Calculated properties

Within r²SCAN, Fe2Co (P4/mmm) is found to have an E_f of -0.17 eV/atom.